Simulation summary

compound	system	functional	remark	calculated change in the band gap on doping (between the host-like band edges) [eV]
ZnO (space group P63mc) doped with 1.2×10²¹ cm⁻³ S (2.78% of the O sublattice)	non-SOC calculation, ordered array of neutral impurities, host at its undoped r2SCAN lattice constants	HSE06 on r²SCAN geometries	this method missed its lab check	-0.100
In-site-doped InAs (F-43m) with 5.6×10²⁰ Zn atoms per cm³ (3.12% of that sublattice)	neutral dopants in a periodic supercell, lattice constants fixed at the undoped r2SCAN+rVV10 values, without SOC	HSE06 on r²SCAN geometries	this method missed its lab check	-0.011
ZnO (space group P63mc) doped with 1.2×10²¹ cm⁻³ Cd (2.78% of the Zn sublattice)	non-SOC calculation, ordered array of neutral impurities, host at its undoped r2SCAN lattice constants	DFT-r2SCAN	the same calculation in HSE06 missed its lab check	-0.050
V-doped 2H-MoS$_{2}$ (P63/mmc, 12.5% of Mo sites substituted, 2.3×10²¹ cm⁻³)	neutral dopants periodically arranged in the layered bulk, cell fixed to the undoped r2SCAN+rVV10 one, spin-orbit interaction omitted	r²SCAN on r²SCAN+rVV10 geometries	the same calculation in HSE06 missed its lab check	-0.140
In$_{2}$O$_{3}$ in the Ia-3 structure with 1.56% substitution of In by Sn (4.8×10²⁰ cm⁻³)	neutral dopants periodically arranged on sites of symmetry -3 with 6-fold oxygen coordination, undoped lattice constants from r2SCAN, SOC omitted	TASK on r²SCAN geometries	the same calculation in HSE06 missed its lab check; another form is close in energy, and other methods may prefer it	-0.054
SiGe (F-43m) with C on 1.56% of the Si sites (3.7×10²⁰ cm⁻³)	ordered alloy, periodic array of neutral dopants, at the undoped r2SCAN lattice, no spin-orbit coupling	LAK on r²SCAN geometries	the same calculation in HSE06 missed its lab check; other states lie between the host-like edges	-0.006
Si3Ge (P-4m2) with Ga on 3.12% of the Ge sites (3.8×10²⁰ cm⁻³)	ordered alloy, periodic array of neutral dopants, at the undoped r2SCAN lattice, no spin-orbit coupling	DFT-r2SCAN	the same calculation in HSE06 missed its lab check	-0.036
2H-stacked WS$_{2}$ (P63/mmc) in which nitrogen substitutes for 2.08% of the sulfur atoms (impurity density 7.7×10²⁰ cm⁻³)	neutral dopants periodically arranged in the layered bulk, cell fixed to the undoped r2SCAN+rVV10 one, spin-orbit interaction omitted	LAK on r²SCAN+rVV10 geometries	the same calculation in HSE06 missed its lab check	-0.109
InAs (F-43m) with Si on 6.25% of the As sites (1.1×10²¹ cm⁻³)	periodic array of neutral dopants, at the undoped r2SCAN+rVV10 lattice, no spin-orbit coupling	HSE06 on r²SCAN geometries	this method missed its lab check	0.009
P-site-doped InP (F-43m) with 3.1×10²⁰ S atoms per cm³ (1.56% of that sublattice)	neutral dopants in a periodic supercell, lattice constants fixed at the undoped r2SCAN+rVV10 values, without SOC	DFT-r2SCAN	the same calculation in HSE06 missed its lab check	-0.037
SnO2 (P42/mnm) with Zr on 6.25% of the Sn sites (1.7×10²¹ cm⁻³)	periodic array of neutral dopants, at the undoped r2SCAN lattice, no spin-orbit coupling	DFT-r2SCAN	the same calculation in HSE06 missed its lab check	0.282
Ga-site-doped GaAs (F-43m) with 3.4×10²⁰ Si atoms per cm³ (1.56% of that sublattice)	non-SOC calculation, ordered array of neutral impurities, host at its undoped r2SCAN lattice constants	TASK on r²SCAN geometries	the same calculation in HSE06 missed its lab check	-0.042
InGaZnO4 (R3m) with Si on 11.1% of the In sites (1.4×10²¹ cm⁻³)	crystal with Ga and Zn in separate layers, periodic array of neutral dopants, at the undoped r2SCAN lattice, no spin-orbit coupling	TASK on r²SCAN geometries	the same calculation in HSE06 missed its lab check	-0.172
3C-SiC (F-43m) with Sn on 6.25% of the Si sites (3.0×10²¹ cm⁻³)	periodic array of neutral dopants, at the undoped r2SCAN lattice, no spin-orbit coupling	DFT-r2SCAN	the same calculation in HSE06 missed its lab check	0.011
zinc-blende SiC (3C, F-43m) containing 7.6×10²⁰ Ge atoms/cm³ in place of 1.56% of the Si atoms	non-SOC calculation, ordered array of neutral impurities, host at its undoped r2SCAN lattice constants	LAK on r²SCAN geometries	the same calculation in HSE06 missed its lab check	0.003
R3m InGaZnO$_{4}$ with 11.1% of the Ga atoms replaced by Ta (1.4×10²¹ cm⁻³)	crystalline, separate Ga and Zn layers, periodic dopants (q = 0), undoped r2SCAN cell, w/o SOC	TASK on r²SCAN geometries	the same calculation in HSE06 missed its lab check	0.023
Ta-doped InGaZnO$_{4}$ (R3m, 6.25% of Ga sites, 7.7×10²⁰ cm⁻³)	crystalline, separate Ga and Zn layers, periodic dopants (q = 0), undoped r2SCAN cell, w/o SOC	TASK on r²SCAN geometries	the same calculation in HSE06 missed its lab check	-0.025
4H-SiC:In (P63mc, [In] = 1.3×10²¹ cm⁻³, 2.78% of C sites)	neutral dopants periodically arranged on hexagonal sites (4 Si neighbors, symmetry 3m), undoped lattice constants from r2SCAN, SOC omitted	LAK on r²SCAN geometries	not checked against measurements; another form is close in energy, and other methods may prefer it	0.133
Fd-3m Si with [As_Si] = 1.5×10²¹ cm⁻³ (3.12% of lattice sites)	non-SOC calculation, ordered array of neutral impurities, host at its undoped r2SCAN lattice constants	DFT-r2SCAN	the same calculation in HSE06 missed its lab check	-0.010
C2/m β-Ga$_{2}$O$_{3}$ with 4.17% Sc-for-Ga substitution (1.6×10²¹ dopants per cm³)	ordered array of neutral impurities, 6 nearest-neighbor O, pure host's r2SCAN lattice, local symmetry C$_{s}$, spin-orbit coupling neglected	DFT-r2SCAN	the same calculation in HSE06 missed its lab check	0.159
Cd-doped InP (F-43m, 6.25% of In sites substituted, 1.2×10²¹ cm⁻³)	neutral dopants in a periodic supercell, lattice constants fixed at the undoped r2SCAN+rVV10 values, without SOC	TASK on r²SCAN geometries	the same calculation in HSE06 missed its lab check	-0.018
SnO2 (P42/mnm) with Pb on 4.17% of the Sn sites (1.1×10²¹ cm⁻³)	periodic array of neutral dopants, at the undoped r2SCAN lattice, no spin-orbit coupling	HSE06 on r²SCAN geometries	this method missed its lab check	-0.111
monoclinic β-Ga$_{2}$O$_{3}$ (C2/m) with 1.67% of the Ga atoms replaced by In (6.3×10²⁰ cm⁻³)	periodic supercell, dopant charge state q = 0, site next to 6 O, undoped r2SCAN cell parameters, SOC not included	LAK on r²SCAN geometries	the same calculation in HSE06 missed its lab check	0.014
2H-WSe2 (P63/mmc) with P on 1.56% of the Se sites (5.0×10²⁰ cm⁻³)	bulk layered crystal, periodic array of neutral dopants, at the undoped r2SCAN+rVV10 lattice, no spin-orbit coupling	r²SCAN on r²SCAN+rVV10 geometries	the same calculation in HSE06 missed its lab check	-0.059